compound, space group, system, theory, remark, result, observed
ordered Cd0.25Hg0.5Zn0.25Te, Pmm2, -, SevenNet-0 (machine-learned potential), -, bulk modulus K 36 GPa, -
Li3VS4, P-43m, -, HSEsol, -, calculated Eg^dir 3.248 eV, -
yttrium gallium nitride YGaN2, R-3m, -, WC, -, cell volume per atom 12 Å3/atom, -
ordered Sc0.5In0.5N, P-1, -, PW91, -, calculated bandgap 1.2 eV, -
molybdenum phosphide, P-6m2, "-3% equibiaxial strain in (0001), other strain components zero", PBEsol, -, DOS within ~0.2 eV of EF 0.339 states/eV per atom; mean Fermi speed 6.957 10⁵ m/s; strain energy 43.02 meV per atom; average in-plane stress (tensile positive) -17.11 GPa, -
ordered NaMg0.5Zn0.5, P63/mmc, -, LDA, -, calculated bandgap 0.0 eV, -
silver copper oxide AgCuO, Cmme, -, PBE, -, min. optical phonon freq. at Γ (imag. as negative) 28.53 1/cm, -
Cu2O, Pn-3m, "+2.4% biaxial strain in the (001) plane, other dimensions held", PBEsol, without LO-TO splitting, highest optical phonon frequency at Γ 612 1/cm, unstrained Cu2O (Pn-3m): highest zone-centre phonon = 79 meV (Γ4- (Γ15-) mode)